## methylated a-SiO2 representing SiOCH, with surface densities of 2.8 nm⁻² for Si-CH3 and 1.4 nm⁻² for OH, reaction O-H* + Ru(dmpd)2 → O-Ru(dmpd)* + Hdmpd (Ru(dmpd)2 = bis(2,4-dimethylpentadienyl)ruthenium) at a full inhibitor layer of (dimethylamino)trimethylsilane (bound by SiMe3(NMe2) + H* → SiC3H9* + C2H7N; 0.7 per nm²), 1.45 nm² cell, gas at 10 Pa
transition-state theory on HSE06-D3(BJ)//r2SCAN+rVV10 results
remark: not checked against measurements; one patch of a glass that a learned potential made; the slab may have a lower form; with estimated vibrations
log10 of the site-normalized net reaction rate in s⁻¹ at 150 °C, with competing channels neglected: -13.3
log10 of the site-normalized net reaction rate in s⁻¹ at 250 °C, with competing channels neglected: -11.0
log10 of the site-normalized net reaction rate in s⁻¹ at 350 °C, with competing channels neglected: -9.4

## a-Si3N4 surface bearing 4.3 NH2 groups and 4.3 NH groups per nm², reaction N-H* + Hf(NO3)4 → N-Hf(NO3)3* + HNO3 at a full inhibitor layer of acetic acid (bound by AcOH + NH2* → C2H3O2* + NH3; 4.3 per nm²), less one molecule per cell,, 1.16 nm² cell, gas at 10 Pa
transition-state theory on r2SCAN+rVV10 results
remark: not checked against measurements; its edge-sharing tetrahedra may be unusually reactive; one patch of a glass that a learned potential made; the slab has a lower form; with estimated vibrations
log10 of the site-normalized net reaction rate in s⁻¹ at 150 °C, with competing channels neglected: -2.5
log10 of the site-normalized net reaction rate in s⁻¹ at 250 °C, with competing channels neglected: -2.0
log10 of the site-normalized net reaction rate in s⁻¹ at 350 °C, with competing channels neglected: -2.2